{"formula": "gaseous Fe(C17H29)(C17H23) (C17H29 has SMILES CC(C)(C)c1cc(C(C)(C)C)[c-](C(C)(C)C)c1, C17H23 has SMILES CC(C)(C)c1c[c-](C(C)(C)C)c2ccccc12)", "case": "from the crystal with space group P21/c, 4 formula units per primitive cell", "xc": "r²SCAN on an unrelaxed geometry taken from a crystal", "S = 1 − S = 0 energy difference [kJ mol⁻¹]": 93, "S = 2 − S = 0 energy difference [kJ mol⁻¹]": 188}